Calculated properties

DFT (r2SCAN) gives AlTi3Si2 in #62 a density of 4.07 g/cm³, a cohesive energy of 5.14 eV/atom and a states at Fermi level of 0.664 per eV per atom.
r2SCAN+rVV10 gives Mo2WTa2O14(001) surface in #1 a semilocal electron affinity of 6.13 eV and a semilocal ionisation energy of 9.04 eV.
DFT (r2SCAN) gives AgCuNb(11-20) surface in #187 a surface energy of 1.96 J/m2.
DFT (r2SCAN) predicts that CuNi2Co2 in #160 has a formation energy of 0.05 eV/atom.